Compound  Space group  Theory  Density of states within about 0.2 eV of the Fermi energy [states/eV per atom]  Fermi velocity averaged over the Fermi surface [10⁵ m/s]
Ti$_{2}$CO  P4/mmm, tetragonal  hybrid DFT (HSE06)  0.349  7.206